First-principles data

Crystal & Case & Functional & Remark & Result \\
\hline
non-crystalline In–Ga–Zn oxide with [In]:[Ga]:[Zn] = 4:1:1 & O atom (of a hydroxyl; neighbours In at 2.14 Å (which has 6 O), In at 2.21 Å (5 O); H at 0.985 Å; 0.99 Å from the defect) at interstitial H (charge -1; as a hydroxyl; nearest metals In at 2.6 Å, In at 2.7 Å, In at 2.7 Å, In at 3.0 Å and In at 3.1 Å) & HSE06 ΔSCF on r²SCAN geometries & a learned potential made the glass; it may ionize in a larger cell; metals trap two of the electrons, and in HSE06 such forms are almost never as stable as charge +1; without the cell's charged background, about 0.2 eV higher per unit of positive charge & core-level O 1s binding-energy shift (relative to its element's mean in the defect-free film) 0.81 eV \\
F/AlN(0001) at θ = 0.75 F per surface Al & Cl atom (bonded to Ti; one of 2 alike) of intact adsorbed TiCl4, 1.00 nm⁻² coverage & PBEsol ΔSCF on r²SCAN+rVV10 geometries & its lab check passed, but had no case like this; the slab has an unscreened polarization field; the slab's own field lowers the top's lines by roughly 0.55 eV against the substrate's; a bond of the surface opens & core-level Cl 2p3/2 binding energy (from the vacuum level of the adsorbate-free surface, calibrated to one measured line) 205.06 eV \\
Ru(hfac)2(CO)2 adsorbed on Ru(0001) precovered with 15.7 Zn per nm² & 1.59 nm² cell, hfac: hexafluoroacetylacetonate & RPBE//rev-vdW-DF2 & the same calculation in rev-vdW-DF2 missed its lab check on clean surfaces & adsorption energy (negative if bound) 0.26 eV \\
a single Sb adatom at a B step (with a triangular microfacet) of Pt(111) & - & GGA-PBEsol & the same calculation in r2SCAN+rVV10 missed its lab check on barriers & hopping barrier on the upper terrace 0.309 eV; hopping barrier along the step's foot 0.600 eV; barrier for descending the step by a hop, from its upper edge 0.638 eV; Ehrlich-Schwoebel barrier by a hop (descent saddle less terrace saddle) 0.357 eV; barrier for descending the step by exchange, from its upper edge 0.695 eV; Ehrlich-Schwoebel barrier by exchange (descent saddle less terrace saddle) 0.414 eV \\
otherwise hydrogen-terminated Si(110) surface & reaction SiH3Cl(g) → SiH2Cl* + H* (dissociative adsorption) at two top atoms that face each other across a trough (bare Si and bare Si), A = 1.25 nm² per surface cell & HSE06-D3(BJ)//r²SCAN+rVV10 & not checked against measurements & adsorption energy before reaction (negative if bound) -0.37 eV; reaction energy (from the separated reactants to the product) -2.60 eV \\
first In-As hydrolysis transition state (InAs cluster model In(OH)$_{2}$(H$_{2}$O)-AsH$_{2}$, aqueous) & 2 further explicit waters, in pure water, hydrolysis; at this point: 3 H transfers & ωB97M-V/SMD//B3LYP-D4 & - & In-As Wiberg bond order (bond to the leaving group) 0.74; intrinsic atomic orbital charge on the central In 1.41 e; intrinsic atomic orbital charge on the leaving As 0.05 e \\
subsurface F interstitial in Si-terminated h-MoSi$_{2}$(10-11) & most favorable subsurface site in the top 2.15 Å for the most weakly adsorbed atom at a coverage of 5.6 F atoms per nm² (4 per supercell), the rest left on the surface & r²SCAN+rVV10 on rescaled rev-vdW-DF2 geometries & the same calculation in rev-vdW-DF2 missed its lab check on pure metals; metastable, as a structure with a displaced host atom lies lower & energy relative to F on the surface 4.89 eV \\
β-gallium sesquioxide & Be–F defect pair (Be$_{Ga}$–F$_{O}$), charge +1, at a 4-fold site of Ga and a 3-fold site of O, C1 symmetry, atom: the defect's Be, with 3 O and 1 F as neighbours & r²SCAN & a nearby empty level may soften the modes too much & on-site force constant (stiffest axis, with all other atoms held) 17.6 eV/Å²; on-site force constant (middle axis, with all other atoms held) 11.1 eV/Å²; on-site force constant (softest axis, with all other atoms held) 5.64 eV/Å² \\